DFT results

Formula; Space group; Case; Method; Result
ZrCoZn5; #123; (001)-plane biaxial strain: -2.4%; PBEsol+DMFT; "long-time d-shell moment in the paramagnet (maximum over sites) 0.311 Bohr magnetons; largest unscreened (instantaneous) d-shell local moment 1.331 Bohr magnetons; mass enhancement factor 1.244"
Fe4Co3PtB4; #38; -; PBEsol+DMFT; "long-time d-shell moment in the paramagnet (maximum over sites) 1.350 Bohr magnetons; largest unscreened (instantaneous) d-shell local moment 2.142 Bohr magnetons; mass enhancement factor 2.422"
VSi2C3; #36; Cmc21 atomic arrangement with 56% mixed pairs; PBEsol+DMFT; "long-time d-shell moment in the paramagnet (maximum over sites) 0.703 Bohr magnetons; largest unscreened (instantaneous) d-shell local moment 1.817 Bohr magnetons; mass enhancement factor 1.657"
Fe2CoNiB4; #6; Amm2-ordered; PBEsol+DMFT; "long-time d-shell moment in the paramagnet (maximum over sites) 0.657 Bohr magnetons; largest unscreened (instantaneous) d-shell local moment 1.801 Bohr magnetons; mass enhancement factor 2.173"
AgVO3; #12; -; PBEsol+DMFT; "long-time d-shell moment in the paramagnet (maximum over sites) 0.016 Bohr magnetons; largest unscreened (instantaneous) d-shell local moment 1.490 Bohr magnetons"
MoSnS2Te2; #164; lattice parameters set to ZrSnS2Te2 values; PBEsol+DMFT; "long-time d-shell moment in the paramagnet (maximum over sites) 2.189 Bohr magnetons; largest unscreened (instantaneous) d-shell local moment 2.643 Bohr magnetons"
InNiSb; #216; -; PBEsol+DMFT; "long-time d-shell moment in the paramagnet (maximum over sites) 0.046 Bohr magnetons; largest unscreened (instantaneous) d-shell local moment 0.954 Bohr magnetons; mass enhancement factor 1.167"
Nb3VS8; #187; -; PBEsol+DMFT; "long-time d-shell moment in the paramagnet (maximum over sites) 0.574 Bohr magnetons; largest unscreened (instantaneous) d-shell local moment 1.840 Bohr magnetons; mass enhancement factor 1.298"